DFT-r2SCAN predicts that La2TiIr4Si3 [P-4m2] has a least Grüneisen parameter of a zone-centre line above 50 cm⁻¹ of 1.43, a highest zone-centre line's Grüneisen parameter of 1.84, a highest zone-centre line's slope with pressure of 4.48 cm⁻¹ per GPa, a highest vibration at Γ, without the longitudinal shift of 413 cm⁻¹, a highest Raman-active line's slope with pressure of 4.48 cm⁻¹ per GPa and a bulk modulus under hydrostatic pressure of 169 GPa.
r2SCAN+rVV10 predicts that Fe2AlGe2 [P3m1] has a least Grüneisen parameter of a zone-centre line above 50 cm⁻¹ of 0.66, a highest zone-centre line's Grüneisen parameter of 1.45, a highest Raman-active line's slope with pressure of 5.29 cm⁻¹ per GPa, a highest zone-centre line's slope with pressure of 5.29 cm⁻¹ per GPa, a highest vibration at Γ, without the longitudinal shift of 376 cm⁻¹ and a bulk modulus under hydrostatic pressure of 103 GPa.
DFT-r2SCAN predicts that La3Ni3Si7 [Amm2] has a least Grüneisen parameter of a zone-centre line above 50 cm⁻¹ of 0.89, a highest zone-centre line's Grüneisen parameter of 1.51, a highest zone-centre line's slope with pressure of 4.90 cm⁻¹ per GPa, a highest vibration at Γ, without the longitudinal shift of 373 cm⁻¹, a highest Raman-active line's slope with pressure of 4.90 cm⁻¹ per GPa and a bulk modulus under hydrostatic pressure of 115 GPa.
DFT-r2SCAN predicts that Pt3Ge2 [Pnma] has a least Grüneisen parameter of a zone-centre line above 50 cm⁻¹ of 1.64, a highest zone-centre line's Grüneisen parameter of 1.70, a highest zone-centre line's slope with pressure of 2.32 cm⁻¹ per GPa, a highest vibration at Γ, without the longitudinal shift of 245 cm⁻¹, a highest Raman-active line's slope with pressure of 2.32 cm⁻¹ per GPa and a bulk modulus under hydrostatic pressure of 180 GPa.